First-principles data

DFT (r2SCAN) gives an In atom (neighbours O at 2.17, 2.18, 2.20 and 2.30 Å; nearest metal Zn at 3.07 Å; 5.39 Å from the defect) with the most spin in its sphere at an O vacancy (charge +1; the missing O was bonded to 1 In, 1 Ga and 2 Zn; nearest metals Ga at 2.0 Å, In at 2.1 Å, Zn at 2.7 Å, Zn at 2.8 Å and In at 3.3 Å) in amorphous InGaZnO4 of low density (4.75 g/cm³) (remark: a learned potential made the glass; this form is never the stable one in HSE06) a s-orbital spin population in the atom's PAW sphere of 0.113 electrons, a p-orbital spin population in the atom's PAW sphere of 0.042 electrons and a d contribution to the atomic spin moment inside the PAW sphere of 0.007 electrons. r2SCAN+rVV10 with HSE06 band edges gives Ge on Mg's site in Mg3CdTe4 (P-43m) (an ordered alloy) a no-phonon line energy for electron trapping by the defect in charge state +1 of 1.62 eV, a reorganization energy for electron capture by the q = +1 defect of 0.35 eV, a ⟨ħω⟩ (e⁻ capture, initial q = +1) of 20 meV, a lower limit on the Huang–Rhys factor for electron capture by a center of charge +1 of 17.8, a classical nonradiative multiphonon (NMP) barrier for electron capture in charge state +1 of 1.14 eV and an emission bandwidth at room temperature for electron capture by a center of charge +1 of 0.32 eV. DFT (PBEsol) gives the band of the bend of OH bonded to two Al and Zn (mixed with the bend of OH bonded to two Al; the highest in wavenumber of 3 such; one mode per cell) at the reacting site after the step O-SiMe3* + ZnEt2 → O-ZnEt* + SiMe3Et (earlier: SiMe3(NMe2) binds at O-H and loses NMe2 as HNMe2) on α-Al2O3(0001) (hydroxylated, bridging OH: 15.3 nm⁻²) (cell area 1.4 nm²) (remark: not checked against measurements; another conformer than in r2SCAN+rVV10; the product may have lower forms; rough, from few k-points) a sum of the two in-plane components of the infrared intensity per cell of 380 km/mol. rev-vdW-DF2 predicts that AlH(CH3)F(ads) → Al(CH3)F(ads) + H(ads) on RuAl(110) with mixed Al/Ru termination (remark: this method puts whole depositions too far uphill) has a ΔE of reaction with adsorbates at infinite separation of 0.10 eV.